amorphous Ge68Ti32 oxide by r2SCAN (remark: a learned potential made the glass) -> DC dielectric constant 9.07
amorphous HfON0.67 by r2SCAN (remark: a learned potential made the glass) -> DC dielectric constant 25.5
amorphous Si0.62Zr0.22Ca0.16O0.65N0.79 by r2SCAN (remark: a learned potential made the glass) -> DC dielectric constant 12.4
amorphous Si0.61Al0.39O0.56N0.83 by r2SCAN (remark: a learned potential made the glass) -> DC dielectric constant 8.59
amorphous Ta33Nb30Ti25Ga12 oxide by r2SCAN (remark: a learned potential made the glass) -> DC dielectric constant 19.1
amorphous SiO2–BaO–GeO2 (56 mol% SiO2, 23 mol% BaO, 21 mol% GeO2) by r2SCAN (remark: a learned potential made the glass) -> DC dielectric constant 7.48
amorphous Hf62La38 oxynitride with 27% N by r2SCAN (remark: a learned potential made the glass) -> DC dielectric constant 22.9
amorphous Al2O3–SiO2–P2O5 (41.6 mol% Al2O3, 40 mol% SiO2, 18.4 mol% P2O5) by r2SCAN (remark: a learned potential made the glass) -> DC dielectric constant 5.26
amorphous Sn62Ga27Al6Zn5 oxide by r2SCAN (remark: a learned potential made the glass) -> DC dielectric constant 13.6
amorphous Ge23As18Te18Se41 (at.%) by r2SCAN (remark: a learned potential made the glass) -> DC dielectric constant 11.9
amorphous Si75Al19B6 oxynitride with 65% N by r2SCAN (remark: a learned potential made the glass) -> DC dielectric constant 8.17
amorphous Hf60Zn40 oxide by r2SCAN (remark: a learned potential made the glass) -> DC dielectric constant 17.1
amorphous SnO2-In2O3 (molar ratio 72.6:27.4) by r2SCAN (remark: a learned potential made the glass) -> DC dielectric constant 14.4
amorphous Y2O3–HfO2–Al2O3 (64.9 mol% Y2O3, 24.6 mol% HfO2, 10.5 mol% Al2O3) by r2SCAN (remark: a learned potential made the glass) -> DC dielectric constant 17.9
amorphous In50Sn26Ga24 oxide by r2SCAN (remark: a learned potential made the glass) -> DC dielectric constant 14.8
amorphous La2O3–SiO2–Al2O3 (36.4 mol% La2O3, 57.1 mol% SiO2, 6.4 mol% Al2O3) by r2SCAN (remark: a learned potential made the glass) -> DC dielectric constant 14.4
amorphous SnO2-In2O3 (molar ratio 81.7:18.3) by r2SCAN (remark: a learned potential made the glass) -> DC dielectric constant 15.0
amorphous Si63B37 oxide by r2SCAN (remark: a learned potential made the glass) -> DC dielectric constant 3.61
amorphous C33H28Si27N12 at 2.450 g/cm³ by r2SCAN (remark: a learned potential made the glass) -> DC dielectric constant 8.14
amorphous B2O3–SiO2–P2O5 (34.1 mol% B2O3, 48.5 mol% SiO2, 17.4 mol% P2O5) by r2SCAN (remark: a learned potential made the glass) -> DC dielectric constant 3.85
amorphous SnO2-In2O3 (molar ratio 76.5:23.5) by r2SCAN (remark: a learned potential made the glass) -> DC dielectric constant 16.7
amorphous Ta40Hf35Mg25 oxide by r2SCAN (remark: a learned potential made the glass) -> DC dielectric constant 16.9
amorphous ZrO2–HfO2–Y2O3 (57.1 mol% ZrO2, 28.6 mol% HfO2, 14.3 mol% Y2O3) by r2SCAN (remark: a learned potential made the glass) -> DC dielectric constant 22.0
amorphous Ge27As20Te53 (at.%) by r2SCAN (remark: a learned potential made the glass) -> DC dielectric constant 25.4